Formula; Case; Method; Remark; Hf 4f7/2 BE (vs. E_vac of the adsorbate-free surface, one-point calibration to experiment) [eV]
bare monoclinic HfO2(-111); "surface Hf atom (bonded to 6 O, and to N of the adsorbate; 0.9 Å below the adsorbate-free surface's top heavy atom; one of 3 alike) beside the adsorbed product of the step Zr(NMe2)4 → Zr(NMe2)3* + NMe2*, coverage 0.76 per nm²"; r2SCAN ΔSCF on r2SCAN+rVV10 geometries; "its lab check passed, but had no case like this; its calibration, in a metal, may not carry over; the product may have lower forms; less sure for a transition metal in a compound"; 21.53